Computed values

silicon (Si), Au_Si-C_i associate, charge 0, spin 3/2, about Cs symmetry, nucleus: Si with 4 Si at 2.34 to 2.36 Å, 3.2 Å from the atom with the most spin, mean of 2 alike by r2SCAN on HSE06 geometries (remark: a state with opposed spins is lower; the ground state is unsure; the isotropic part lacks core polarization) => isotropic ²⁹Si hyperfine coupling a -12.4 MHz, axial ²⁹Si hyperfine coupling b (A∥ = a + 2b) -1.45 MHz
beta-silicon nitride, Fe_Si center, charge +1, spin 5/2, about Cs symmetry, nucleus: Si with 4 N at 1.72 to 1.76 Å, 3.17 Å from the atom with the most spin by PBEsol on HSE06 geometries (remark: a state with opposed spins is lower; not HSE06's ground state; not a gapped ground state in this method; the isotropic part lacks core polarization) => isotropic ²⁹Si hyperfine coupling a 2.53 MHz, axial ²⁹Si hyperfine coupling b (A∥ = a + 2b) -0.34 MHz